Calculated properties

Within HSE06, a substitutional Au impurity at the Nb site (Au_Nb) in A15 IrNb3 (1 in 24) is found to have a D(E) averaged from about 0.4 eV below to about 0.4 eV above EF of 0.494 states/eV per atom.

A neutral missing Co atom (Va_Co) in CoNiSi2V2 [P-4m2] (24-atom cell) was studied in PBEsol, where its mean outward displacement of first-shell atoms from the defect site equals -0.133 Å and its greatest distance moved by any host atom equals 0.281 Å.

Within mBEEF, the (0 1 0) face of FeGeMn [Pmmn] (9.4 Å film) is found to have a D(E) averaged from about 0.2 eV below to about 0.2 eV above EF of 0.704 states/eV per atom, a near-EF spin polarization of -46.30 % and a maximum spin magnetic moment on a single atom of 4.006 Bohr magnetons.

Cd substituting for Ga in La2GaTe [Cmcm] (1 in 8) was studied in r2SCAN, where its D(E) averaged from about 0.4 eV below to about 0.4 eV above EF equals 0.742 states/eV per atom.

Within HSE06, Cl6CsV [F-43m] (remark: doubtful) is found to have a hole conductivity effective mass (directional harmonic mean) of 2.927 m_0.

A neutral Ca vacancy in CaMgIn [Pnma] (24-atom cell, from the pure elements) was studied in MS-B86bl (remark: doubtful: it includes the strain energy of another functional's geometry), where its E_f equals 2.2 eV.

Within r2SCAN+D4, a 2D sheet of copper sulphate [P2_1/m] (3 layers) (remark: not the ground state) is found to have a maximum spin magnetic moment on a single atom of 0.671 Bohr magnetons.

Within MS-B86bl, Er substituting for Lu in fergusonite LuNbO4 [C2/c] (1 in 4) is found to have a total magnetization of the cell of 3 Bohr magnetons and a maximum spin magnetic moment on a single atom of 2.885 Bohr magnetons.

A neutral missing O atom (V_O) in OY3Zr [Pm-3m] (40-atom cell) was studied in HSE06, where its D(E) averaged from about 0.4 eV below to about 0.4 eV above EF equals 1.018 states/eV per atom.

Within TM, the (100) surface of LaAuZn2Ge [I4mm] (8.5 Å film) is found to have a vacuum work function of 3.5 eV.

Ca2Ni9Sr [R-3m] was studied in PBEsol, where its ΔEf equals -0.1 eV atom⁻¹.

Within r2SCAN, the (100) surface of CuAsTe3 [Cmc21] (8.5 Å film) is found to have an E_vac − E_VBM of 4.7 eV.

Mn2Pd3 [I4/mmm] was studied in r2SCAN (remark: not the ground state), where its D(E) averaged from about 0.4 eV below to about 0.4 eV above EF equals 0.369 states/eV per atom, its near-EF spin polarization equals -31.11 % and its maximum spin magnetic moment on a single atom equals 4.217 Bohr magnetons. Experiment gives Mn2Pd3 (phase not stated) an ordered moment of 4.1 μB (for Mn, neutron diffraction).

B6LuMgSc [P-6m2] was studied in AM05, where its D(E) averaged from about 0.4 eV below to about 0.4 eV above EF equals 0.255 states/eV per atom.

Within PBEsol, a neutral missing Zn atom (V_Zn) (site 5 of 5) in Hg2Se2Te5Zn5 [P1] (28-atom cell, from the pure elements) is found to have an E_f of 2.1 eV.

CaFSe2Y [P4/nmm] was studied in r2SCAN+D3(BJ)-ATM, where its volume equals 22 Å3/atom.